{"compound": "ordered In0.5Al0.5N", "space_group": "Cm", "system": "neutral V_In defect (site 1 of 3), 36-atom cell", "method": "PBEsol", "remark": "doubtful", "largest local magnetic moment (spin contribution) [μ_B]": 0.427}
{"compound": "V2CoNiSi2 (vanadium cobalt nickel silicide)", "space_group": "P-4m2", "system": "neutral Co_i defect, 24-atom cell", "method": "r2SCAN", "largest local magnetic moment (spin contribution) [μ_B]": 1.450}
{"compound": "CoRu15Ge8Si8", "space_group": "P1", "method": "PBE", "largest local magnetic moment (spin contribution) [μ_B]": 0.810}
{"compound": "ceria (CeO2)", "system": "N_O defect, 25% N", "method": "PBE", "remark": "doubtful", "largest local magnetic moment (spin contribution) [μ_B]": 0.480}
{"compound": "MnZnPCl", "space_group": "R3m", "system": "two-dimensional crystal, 2 layers", "method": "PBE+D3(BJ)", "remark": "not the ground state", "largest local magnetic moment (spin contribution) [μ_B]": 4.136}
{"compound": "CrN (chromium nitride)", "space_group": "I4/mmm", "method": "vdW-DF", "largest local magnetic moment (spin contribution) [μ_B]": 2.172, "expt.": "CrN (phase not stated): ordered moment 2.36 μB (for Cr, 4.2 K, low-temperature distorted phase, neutron diffraction)"}
{"compound": "Sr2ZrMnO6 (strontium zirconium manganese oxide)", "space_group": "P4/mmm", "method": "LDA", "largest local magnetic moment (spin contribution) [μ_B]": 2.593}
{"compound": "Al7P3As2Sb2", "space_group": "R3m", "system": "neutral V_Sb defect (site 1 of 2), 56-atom cell", "method": "r2SCAN", "largest local magnetic moment (spin contribution) [μ_B]": 0.073}
{"compound": "VOCl", "space_group": "Pmmn", "system": "two-dimensional crystal, 2 layers", "method": "r2SCAN", "largest local magnetic moment (spin contribution) [μ_B]": 1.874}
{"compound": "MnWO4", "space_group": "P2/c", "system": "(001) surface, 10.0 Å film", "method": "r2SCAN", "largest local magnetic moment (spin contribution) [μ_B]": 4.461}
{"compound": "ordered W0.5Mo0.5Se2", "space_group": "P-1", "system": "Sb_Mo defect, 1 in 4", "method": "PBE+rVV10L", "largest local magnetic moment (spin contribution) [μ_B]": 0.265}
{"compound": "(001) B20 FeSi surface", "system": "11.1 Å film", "method": "r2SCAN", "largest local magnetic moment (spin contribution) [μ_B]": 2.508}
{"compound": "ordered CrBr1.5Cl1.5", "system": "two-dimensional crystal", "method": "revPBE", "largest local magnetic moment (spin contribution) [μ_B]": 2.763}
{"compound": "In2GaP2As", "space_group": "Imm2", "system": "neutral As interstitial, 30-atom cell", "method": "PBE", "largest local magnetic moment (spin contribution) [μ_B]": 0.130}
{"compound": "ZrPCl", "space_group": "P3m1", "system": "neutral Cl vacancy, under +0.8% of biaxial strain in the (0001) plane, 27-atom cell", "method": "PBE+D3(BJ)", "largest local magnetic moment (spin contribution) [μ_B]": 0.082}
{"compound": "MgHfTa2O8 (magnesium hafnium tantalum oxide)", "space_group": "C2", "system": "neutral V_Ta defect (site 1 of 2), 24-atom cell", "method": "PBE", "remark": "doubtful", "largest local magnetic moment (spin contribution) [μ_B]": 0.937}
{"compound": "CoNiTi2O6 (cobalt nickel titanium oxide)", "space_group": "R3", "method": "HSE06", "remark": "not the ground state", "largest local magnetic moment (spin contribution) [μ_B]": 2.559}
{"compound": "rhombohedral CrCl3", "space_group": "R-3", "system": "two-dimensional crystal, 1 layer", "method": "LDA", "largest local magnetic moment (spin contribution) [μ_B]": 3.124}
{"compound": "VBr3 (vanadium bromide)", "space_group": "R-3", "system": "two-dimensional crystal, 1 layer", "method": "LDA", "largest local magnetic moment (spin contribution) [μ_B]": 1.819}
{"compound": "ordered GaSe0.5S0.5", "system": "neutral Ga_Se defect in a sheet, 32-atom cell", "method": "PBEsol", "largest local magnetic moment (spin contribution) [μ_B]": 0.127}
{"compound": "TiHf2NbO8 (titanium hafnium niobium oxide)", "space_group": "Pmmm", "method": "revPBE", "largest local magnetic moment (spin contribution) [μ_B]": 0.273}
{"compound": "(100) TiBrCl surface", "space_group": "P4/nmm", "system": "11.5 Å film", "method": "TPSS", "largest local magnetic moment (spin contribution) [μ_B]": 1.731}
{"compound": "Cs3V2CrF12 (cesium vanadium chromium fluoride)", "space_group": "Amm2", "method": "r2SCAN", "largest local magnetic moment (spin contribution) [μ_B]": 2.349}
{"compound": "spinel CdCr2Se4", "space_group": "Fd-3m", "method": "LDA", "largest local magnetic moment (spin contribution) [μ_B]": 3.288}